DFT results

CdZn2Te3 (Cc) by r²SCAN+rVV10 => bulk modulus B0 49 GPa
Co4Ni3 (R-3m) by r2SCAN => bulk modulus B0 224 GPa
quartz-type gallium arsenate by r2SCAN => bulk modulus B0 38 GPa
Y2Rh2Zn (Immm) by r²SCAN+rVV10 => bulk modulus B0 116 GPa
Zr2Mn3Os (P63/mmc) by r2SCAN => bulk modulus B0 129 GPa
BaCu6P2 (P4/mmm) by r2SCAN => bulk modulus B0 84 GPa
Pd6Ag3Te (P21/m) by PBEsol => bulk modulus B0 155 GPa
Y3Cu4Sn4 (Immm) by r²SCAN+rVV10 => bulk modulus B0 92 GPa